aqueous [Hg(C2H3N3)2(H2O)3]²⁺, distorted square pyramidal, singlet, ligand bound by 2 ring N, protonated at ring N ×2; ligand, in any protonation state: 1,2,4-triazole by B3LYP-D4/C-PCM with no outer waters (remark: a structure keeps a stray imaginary mode) → shortest bond length from Hg to the ligand's ring N 2.091 Å, longest bond length from Hg to the ligand's ring N 2.102 Å, shortest Hg–O(water) distance 2.596 Å, length of the longest mercury–water bond 2.789 Å